Calculated properties

Q: What does r2SCANh give for Li2Mn3Si3O10 (space group C2/c)?
A: The largest atomic moment is 4.25 μB, the magnetisation is 0.00 T and the lead of parallel spins over the best other order is -20 meV per magnetic atom.

Q: What does r²SCAN give for VCuAl2(110) surface (space group P4/mmm)?
A: The work function is 3.87 eV.

Q: What does r2SCAN+rVV10 give for the (100) surface of B2 ScZn (space group Pm-3m)?
A: The surface energy is 1.82 J/m2.

Q: What does G0W0 from r2SCAN (with r2SCAN's spin-orbit coupling added) give for Sb3O2F5 (space group P2/c)?
A: The calculated least direct gap by G0W0 with spin-orbit coupling is 6.07 eV and the calculated excess of the least direct gap over the band gap by G0W0 with spin-orbit coupling is 0.01 eV.

Q: What does r²SCAN give for Mg2Nb5O9(001) surface (space group P4/mmm)?
A: The surface energy is 0.45 J/m2.

Task: estimate the r2SCAN+U result for a neutral O vacancy in Li4V5O10 (space group P1) (O-rich).
Answer: formation energy 5.07 eV

Q: What does r2SCAN+rVV10 give for Sc3CdO (space group Pm-3m)?
A: The volume is 17.2 Å³/atom.

Q: What does r2SCAN+rVV10 give for K2Sb4S7(100) surface (space group C2/c)?
A: The surface energy is 0.33 J/m2.

Q: What does RPBE give for Fe3GaSi2(10-10) surface (space group P6/mmm)?
A: The adsorption energy of O by RPBE is -0.214 eV.

Q: What does GGA-PBEsol give for Ti5VC6 (space group C2/m) (compare: elements)?
A: The volume in PBEsol is 9.67 Å³ per atom and the formation energy in PBEsol is -0.851 eV per atom.

Task: estimate the r²SCAN result for In28Ga3AsO48 (space group P-1).
Answer: formation energy -1.82 eV/atom

Q: What does HSEsol give for TlAl31Ge16Te16 (space group P2)?
A: The calculated band gap with spin-orbit coupling is 1.37 eV, the density is 4.17 g/cm³ and the energy above competing phases is 11 meV/atom.

Q: What does r²SCAN give for a hydrogen interstitial defect (H_{i}) in Cu7Zn5 (space group P-1)?
A: The binding energy of one added H atom is -0.60 eV, the volume that one added H atom takes up is 2.9 Å³ and the change of the cell's net moment with one H atom added is 0.00 μB.

Q: What does r²SCAN give for Li2Mo3S4 (space group P1)?
A: The electronic permittivity by r2SCAN is 10.26.

Q: What does the study of a defect (r2SCAN+rVV10, against HSE06's band edges) give for a zinc interstitial defect (Zn_{i}) in Ag2SnTe2S (space group Cmc21)?
A: The defect's formation energy in mid-gap, under the growth that favours it is 1.91 eV and the interstitial's formation energy in mid-gap, from its element is 0.39 eV.

Task: estimate the r²SCAN result for RbK2SmV2O8 (space group P-3m1) (remark: 4f moments left out).
Answer: net magnetic moment 0.00 μB/atom